DFT results

With r²SCAN on r²SCAN+rVV10 geometries, we obtain for an isolated slab with 8 metal-atom layers built from bulk non-polar Pbcn HfO<sub>2</sub> in the (011) orientation (bare slab, Miller indices for a 4.9 × 5.7 × 5.2 Å cell) (remark: not checked against measurements) a surface energy (mean of both faces) of 1.86 J/m², an energy relative to the bulk monoclinic (P21/c) phase of 641.1 meV per cation, an energy of the crystal that it was cut from relative to the bulk monoclinic (P21/c) phase of 92.7 meV per cation and a magnitude of the difference between its faces' vacuum levels of 0.00 eV.
With PBEsol on r²SCAN+rVV10 geometries, we obtain for an isolated slab with 7 metal-atom layers built from bulk non-polar Pbcn Hf<sub>0.5</sub>Zr<sub>0.5</sub>O<sub>2</sub> in the (101) orientation (indices based on a 4.9 × 5.7 × 5.2 Å unit cell, layered Hf/Zr ordering, bare surfaces) (remark: not checked against measurements) a surface energy (mean of both faces) of 1.49 J/m², an energy relative to the bulk monoclinic (P21/c) phase of 689.2 meV per cation, an energy of the crystal that it was cut from relative to the bulk monoclinic (P21/c) phase of 146.2 meV per cation and a magnitude of the difference between its faces' vacuum levels of 0.00 eV.
Calculations on an unsupported (100) nanosheet comprising 6 cationic layers of orthorhombic Pca21-ZrO<sub>2</sub> (polar c axis, 1 × (3 O → 2 N) per 26 Å² cell on each surface) with one-shot HSE06 on r²SCAN+rVV10 orbitals and geometries (remark: not checked against measurements) yield a surface energy (mean of both faces, relative to the crystal and free NH3 and H2O at 0 K) of 4.77 J/m², an energy relative to the bulk monoclinic (P21/c) phase and free NH3 and H2O at 0 K of 1339.1 meV per cation, an energy of the crystal that it was cut from relative to the bulk monoclinic (P21/c) phase of 62.4 meV per cation, an energy change from the bare film (per 3 O replaced by 2 N, taking up NH3 and giving off H2O, negative if favorable) of 5.456 eV and a change in ionisation energy from the bare film (from the bulk band edge, mean of both faces) of -0.24 eV.